First-principles data

amorphous InGaZnO4 of low density (4.75 g/cm³), In atom (bonded to 5 O; 3.90 Å from the defect) at an O vacancy holding two H (charge +2; as one H on metal and a hydroxyl; the missing O was bonded to 2 In, 1 Ga and 1 Zn; nearest metals Zn at 2.0 Å, Ga at 2.1 Å, In at 2.6 Å, In at 2.7 Å and Ga at 3.3 Å) / LAK on r2SCAN geometries (remark: such values missed their lab check, which had only other elements; a learned potential made the glass; the sign means little, as η is near 1) / quadrupole coupling C_Q of ¹¹⁵In -174 MHz